Calculated properties

formula  symmetry  case  functional  remark  formation energy [eV per atom]  experiment
monoclinic lithium silver tantalum telluride LiAgTa2Te6  C2/m, #12  -  r²SCAN  doubtful: it includes the strain energy of another functional's geometry  -0.38  -
trigonal HfSSe  P3m1, #156  2D slab, 1 layer  PET-OMat-S+D3(BJ) (machine-learned potential)  -  -1.42  -
tetragonal lithium rhodium hydride Li4RhH4  I4/m, #87  -  PET-MAD-S 1.6 (machine-learned potential)  -  -0.44  -
V2SnPtS4Se4  -  2D slab  PW91  doubtful: it includes the strain energy of another functional's geometry  -0.49  -
rhombohedral magnesium scandium gallium oxide MgScGaO4  R3m, #160  -  PBE  -  -2.69  -
Ti2NCl  P-3m1  -  PBE  doubtful: it includes the strain energy of another functional's geometry  -1.23  -
1T-Nb2CS2  -  2D slab, 1 layer  PBE+D3(BJ)  -  -0.94  -
Sr2Pd2In  C2/c  -  SCAN  doubtful: it includes the strain energy of another functional's geometry  -0.76  -
monoclinic cobalt niobate  C2/m, #12  -  PBEsol  -  -2.20  -
wurtzite MgTe  P63mc  -  r²SCAN  -  -1.06  formation enthalpy = -209.3 kJ/mol (wurtzite, 298 K)
hexagonal cobalt germanide Co3Ge2  P-6m2, #187  -  PET-OMat-S (machine-learned potential)  -  -0.10  -
trigonal barium disilicide  -  -  PBE  -  -0.37  BaSi2 (Pnma): formation enthalpy = -36.6 kcal/mol, or -0.529 eV/atom (298 K)